First-principles data

## NbPd intermetallic, (101) surface slab, roughly 9 Å in thickness, a {111} face of the cubic parent, outermost niobium substituted with tantalum
DFT (LDA) results
density of electronic states g(E) within roughly 0.2 eV on either side of the Fermi level: 0.912 states/eV per atom

## FeNi2 [P-62m], (10-10) surface, 17.6 Å film
DFT-PBEsol results
density of electronic states g(E) within roughly 0.2 eV on either side of the Fermi level: 0.974 states/eV per atom
spin polarization P close to the Fermi level: -61.26 %
largest atomic spin magnetic moment: 2.851 μB

## MoAl intermetallic [P4/nmm], (100) surface plane, 4.8-Å-thick slab
WC results
density of electronic states g(E) within roughly 0.2 eV on either side of the Fermi level: 0.848 states/eV per atom

## CaYAuAg [F-43m]
DFT-HSE06 results
density of electronic states g(E) within roughly 0.2 eV on either side of the Fermi level: 0.591 states/eV per atom
mean Fermi velocity ⟨v_F⟩: 7.056 10⁵ m/s

## CrMnSe4 (chromium manganese selenide) [P2/m], 2D form, 2-layer stack
HISS results
density of electronic states g(E) within roughly 0.2 eV on either side of the Fermi level: 0.202 states/eV per atom
spin polarization P close to the Fermi level: 49.10 %
largest atomic spin magnetic moment: 3.819 μB

## Ba2Rh intermetallic [P-3m1], (11-20) surface plane, 6.6-Å-thick slab
DFT-r2SCAN results
density of electronic states g(E) within roughly 0.2 eV on either side of the Fermi level: 0.813 states/eV per atom

## MgAgF4 [P21/c], (001) surface, 5.4 Å film
DFT-PBEsol results
density of electronic states g(E) within roughly 0.2 eV on either side of the Fermi level: 0.693 states/eV per atom

## V2WB6 (vanadium tungsten boride) [P6/mmm]
DFT (LDA) results
remark: doubtful
density of electronic states g(E) within roughly 0.2 eV on either side of the Fermi level: 0.426 states/eV per atom

## TaSn intermetallic, (001) surface slab, approximately 11 Å thick, with Ge on the outermost Sn sites
TM results
density of electronic states g(E) within roughly 0.2 eV on either side of the Fermi level: 0.502 states/eV per atom

## ZrNbGa intermetallic [P4/nmm], (100) surface plane, 3.8-Å-thick slab
GAM results
density of electronic states g(E) within roughly 0.2 eV on either side of the Fermi level: 1.294 states/eV per atom

## Pd3Te2 (palladium telluride) [Cmcm], (100) surface plane, 3.9-Å-thick slab
DFT-r2SCAN results
density of electronic states g(E) within roughly 0.2 eV on either side of the Fermi level: 0.583 states/eV per atom

## PdCuZnAl intermetallic [F-43m], (110) surface plane, 10.6-Å-thick slab
BEEF-vdW results
remark: doubtful: the k-mesh, or the interpolation on it, may be too coarse
density of electronic states g(E) within roughly 0.2 eV on either side of the Fermi level: 0.322 states/eV per atom